Calculated properties

PBEsol run on intermetallic Hf₂NiCu₃Ga₂ (space group P3m1) finished: K0 = 155 GPa
LDA run on calcium silver sulfide CaAg₂S₂ (space group P3̄m1) finished: K0 = 78 GPa
r2SCAN run on Bi3SbTe6 (space group P21/m) finished: K0 = 20 GPa
EAM (force field) run on intermetallic Ta₂NiPd₃Au₂ (space group C222) (remark: doubtful: it relaxed to a cell whose proportions differ from the given one's by over 8%) finished: K0 = 150 GPa